Computed values

m-ZrO₂, (F_O + Nb_Zr) complex, charge +1, spin 1/2, on the O site with 3 Zr at a mean 2.09 Å, about C1 symmetry, nucleus: Zr with 7 O at 2.05 to 2.26 Å, 3.4 Å from the atom with the most spin by PBEsol on HSE06 geometries (remark: hardly checked against measurements for such a metal; the isotropic part is numerically unsure by about 3 MHz; the isotropic part lacks core polarization) -> isotropic ⁹¹Zr HFCC -13.8 MHz
amorphous 1:1:4 indium-gallium-zinc oxide, O atom (bonded to 1 In, 1 Ga and 1 Zn; 3.13 Å from the defect) at an O vacancy holding one H (charge -1; as H on metal; the missing O was bonded to 1 In, 1 Ga and 2 Zn; nearest metals Ga at 1.9 Å, Zn at 2.1 Å, In at 2.4 Å, Zn at 2.6 Å and In at 3.3 Å) by r²SCAN (remark: not checked against measurements; a learned potential made the glass; it may ionize in a larger cell; metals trap two of the electrons, and in HSE06 such forms are almost never as stable as charge +1; without the cell's charged background, about 0.2 eV higher per unit of positive charge; with the core hole its sign may differ) -> initial-state O 1s binding energy relative to the average for oxygen in the defect-free film -0.27 eV, ΔE_B(O 1s, initial state) with respect to the same site in the defect-free cell -0.02 eV
Si-site Co at the (101) twin boundary in NiSi (MnP structure type), solute concentration at the boundary of 1 atom/1.01 nm² by RPBE (remark: not checked against measurements; the fracture surfaces are metastable) -> Rice-Wang strengthening energy per solute atom (positive = strengthening, negative = embrittling), solute in its most stable site on either fracture surface -0.78 eV
amorphous 5:1:6 indium-gallium-zinc oxide, O atom (bonded to 1 In and 2 Zn; 3.41 Å from the defect) at an O vacancy holding one H (charge +1; as H on metal; the missing O was bonded to 2 In and 2 Zn; nearest metals Zn at 2.0 Å, In at 2.1 Å, In at 2.1 Å, Ga at 3.7 Å and Ga at 3.7 Å) by HSE06 on r2SCAN geometries (remark: such values missed their lab check; a learned potential made the glass; includes a lasting rearrangement of the glass) -> ¹⁷O quadrupole coupling constant (C_Q) 3.25 MHz
(0001) surface of β-Si₃N₄ terminated by NH₂ (6.0 nm⁻²) and NH (6.0 nm⁻²), etch step (*N)2SiF2 + SF4(g) → (*N)SiF3 + *N(SF3) (SF4 breaking the Si-N back bond; once the site has reacted with 1 HF; the site also has a dative bond to *NH2), supercell cross-section 1.50 nm² by HSE06-D3(BJ)//r2SCAN+rVV10 -> theoretical pre-reaction bandgap of the thin slab with surface states 4.39 eV, highest occupied level of the slab relative to the vacuum level before reaction -5.19 eV, lowest unoccupied level of the slab relative to the vacuum level before reaction -0.80 eV, theoretical E_g (thin slab with surface states, after the step, any gaseous product desorbed) 4.17 eV, position of the slab's highest occupied electronic level after the step and loss of any gaseous product (vacuum level set to zero) -6.01 eV, lowest unoccupied energy level of the slab relative to vacuum after the reaction step and removal of any gaseous product -1.84 eV
clean Ta(110) surface, surface Ta atom (bonded to 10 Ta, and to O of the adsorbate; level with the adsorbate-free surface's top heavy atom; one of 5 alike) beside reacted O3 (split into 3 × O (on Ta)), adsorption density 0.81 nm⁻² by PBEsol ΔSCF on r2SCAN+rVV10 geometries (remark: other products may be lower) -> E_B(Ta 4f7/2) (E_F = 0, calibrated to one experimental line) 22.28 eV, ΔBE(Ta 4f7/2) vs. the substrate peak 0.71 eV
beta-Ga2O3 (C2/m), C on O's site next to a vacancy of O, on the O site with 4 Ga neighbours at a mean 2.01 Å and the O site with 3 Ga neighbours at a mean 1.87 Å, net spin 1 μB at charge +3 and 0 μB at charge +2 by r²SCAN (remark: one charge is never the lowest (negative U); the pair isn't bound at some charges; such barriers missed their lab check, and real ones can be far lower) -> ΔE_b for electron capture, q = +3 (classical, from potential energy curves along the configuration coordinate) 0.46 eV
thermal ALD of CuAl2 on Al/Cu-terminated θ-CuAl2(101) from [CuCl]3, then AlCl3, then H2, doses: 10 Pa for 2 s then 100 Pa for 10 s then 100 Pa for 10 s, with 5 s purges by a mean-field microkinetic model on r2SCAN+rVV10//rev-vdW-DF2 (worse than guessing on published processes) (remark: this model missed its lab check; growth may be false or begin too cold, as the functionals may put it too far downhill; growth from the precursor alone may be false; saturation is unsure, as dense layers rebuild the surface; no growth of CuAl2) -> net areal density of Al atoms added per cycle at 100 °C 0.00 atoms/nm², net areal density of Cu atoms added per cycle at 100 °C 0.00 atoms/nm², net areal density of Al atoms added per cycle at 200 °C 0.00 atoms/nm², net areal density of Cu atoms added per cycle at 200 °C 0.022 atoms/nm²
GaN, (Al_Ga + V_Ga) complex, M_tot = 2 μ_B at q = -1, M_tot = 1 μ_B at q = -2 by DD-r2SCAN (remark: such values missed their lab check) -> Franck–Condon relaxation energy in charge state -1 after a vertical transition from charge state -2 0.58 eV, Huang–Rhys factor S for relaxation in charge state -1 from the geometry of charge state -2 13, effective phonon energy at charge -1, -1/-2 configuration coordinate 38 meV, Franck–Condon relaxation energy in charge state -2 after a vertical transition from charge state -1 0.65 eV, Huang–Rhys factor S for relaxation in charge state -2 from the geometry of charge state -1 14, effective phonon energy at charge -2, -1/-2 configuration coordinate 41 meV
the reaction Co(iPr-dad)2* → Co(iPr-dad)* + iPr-dad* on Si-terminated CoSi2(111) precovered with 2.0 N(CH3)2 per nm², 1.49 nm² cell, iPr-dad: 1,4-diisopropyl-1,4-diazabutadiene by RPBE//rev-vdW-DF2 (remark: the barrier may be too high, as the path starts above the reactants' lowest state; DFT didn't follow the whole path) -> saddle-point energy with respect to the gaseous reactant 4.58 eV
monoclinic HfO₂ (#14), (Si_Hf + Nᵢ) complex, charge +2, spin 1/2, about C1 symmetry, nucleus: O with 3 Hf at 2.05 to 2.13 Å, 2.51 Å from the atom with the most spin by DD-PBE0 on HSE06 geometries -> ¹⁷O A_iso -5.00 MHz, anisotropic ¹⁷O hyperfine coupling constant b (A∥ = a + 2b) -2.09 MHz, Voronoi atomic spin population ρ 0.012 electrons
BN (F-43m), C on N's site next to Mg on B's site, in its lowest form at each charge by HSE06 (remark: not checked against measurements) -> E_f(strained) − E_f(unstrained) for q = -1 at E_F = E_VBM, hydrostatic ΔV/V_0 = -1.5% 446 meV, E_f(strained) − E_f(unstrained) for q = -1 at E_F = E_VBM, hydrostatic ΔV/V_0 = +1.5% -440 meV, ΔE_f at -2% biaxial strain in the (001) plane, lowest-energy defect orientation, q = -1, E_F = E_VBM 797 meV, ΔE_f at +2% biaxial strain in the (001) plane, lowest-energy defect orientation, q = -1, E_F = E_VBM -1117 meV, formation enthalpy change of the defect in charge state -1 with uniaxial loading along [110] to -1% strain, preferred orientation, Fermi energy at the valence-band edge 148 meV, formation enthalpy change of the defect in charge state -1 with uniaxial loading along [110] to +1% strain, preferred orientation, Fermi energy at the valence-band edge -307 meV